DFT results

compound	symmetry	system	method	remark	result
reaction Co(iPr-amd)2* → Co(iPr-amd)* + iPr-amd* on Si-terminated CoSi2(111) precovered with 6.1 Co per nm²	-	1.49 nm² cell, iPr-amd: N,N'-diisopropylacetamidinate	RPBE//rev-vdW-DF2	DFT didn't follow the whole path; may be bound too weakly, as this method favours another spin	TS energy vs. gas-phase reactant 0.42 eV
Zn2SnO4 (P4122) with Mo/(Mo+Sn) = 6.25% (7.7×10²⁰ cm⁻³)	-	non-SOC calculation, ordered array of neutral impurities, host at its undoped r2SCAN lattice constants	LAK on r²SCAN geometries	not checked against measurements	average energy of the spin-majority Mo d-derived level within the conduction band, referenced to the valence-band maximum 2.77 eV; majority-spin conduction-band Mo d level, bottom relative to E_VBM 2.74 eV; majority-spin Mo d band top in the conduction band, referenced to the valence band maximum 2.78 eV; fractional occupation of the majority-spin Mo d level in the CB 0.0 %; Mo weight of the majority-spin Mo d level in the conduction band 76 %
O vacancy close to the Si(001)/HfSiO4 interface	-	interface 1: HfSiO4 on upper Si(001) face, distance into amorphous HfSiO4: 0.8 Å, nearest neighbors of site: 2 Si	hybrid DFT (HSE06)	one site in one model; this method missed its lab check	isotropic part of the 29Si hyperfine tensor at the atom with the largest spin, charge state +1 -399.3 MHz
α-cristobalite SiO2(101) with 4.9 single silanols per nm²	-	band of the Si-O stretch of OH bonded to Hf and Si (mixed with the torsion of OH bonded to Si; 2 modes per cell) at the reacting site before the step Hf-O-H* + SiH(NMe2)3 → Hf-O-SiH(NMe2)2* + HNMe2 (earlier: HfCl4 binds at O-H and loses Cl as HCl, then H2O replaces the grafted group's Cl with OH, releasing HCl (three times)), 1.6 nm² cell	DFT-PBEsol	-	bond length averaged over the stretching bonds 1.679 Å
reaction Rh(Me-amd)(CO)2* + O* → Rh(CO)2* + CH3NC(CH3)(O)NCH3* on Rh(111) precovered with 10.2 O per nm²	-	1.57 nm² cell, Me-amd: N,N'-dimethylacetamidinate	RPBE//rev-vdW-DF2	the barrier may be too high, as the path starts above the reactants' lowest state; DFT didn't follow the whole path	activation barrier with respect to the separately adsorbed reactants 4.50 eV
monoclinic hafnium(IV) oxide	No. 14	nearest-neighbor C_O–V_O pair, O sites: CN = 4 to Hf, d_avg = 2.20 Å, and CN = 3 to Hf, d_avg = 2.08 Å, M = 0 μB (q = +2), 1 μB (q = +1), metastable at q = +1	DD-r²SCAN	it has rearranged away from the named sites; one charge is never the lowest (negative U); one vibration describes it poorly; the host also self-traps holes; such barriers missed their lab check, and real ones can be far lower	Marcus-theory energy barrier to hole capture, initial charge +1 2.47 eV
NH3-mediated Si–Ge bond hydrolysis in Si(OH)3–GeH3 (SiGe cluster model) in water	-	microsolvated by 3 extra waters, 1 mol/L etchant, associative route	PBE0-D3(BJ)/SMD//B3LYP-D4	this method missed its lab check	Gibbs free energy change from the separated reactants to the product complex at 25 °C -60.7 kJ mol⁻¹
O dangling bond with two Al back bonds close to the interface of amorphous Al2O3 on monolayer WSe2	-	1.3 Å into the amorphous Al2O3 from interface 1, total charge 0, reaction: O-H → bare O + H on a nearby anion	r²SCAN+rVV10	one path at one site in one model; may include a change elsewhere in the stack; only H's modes are counted; not checked against measurements	ZPE correction to E_a,fwd with ordinary hydrogen (protium) -0.145 eV; ΔZPE of the forward barrier for D -0.103 eV; zero-point contribution to the barrier of the back reaction with hydrogen -0.146 eV; ΔZPE of the reverse barrier with deuterium -0.103 eV; zero-point energy of the products minus that of the reactants, with hydrogen 0.001 eV; zero-point energy contribution to ΔE of reaction, with deuterium 0.001 eV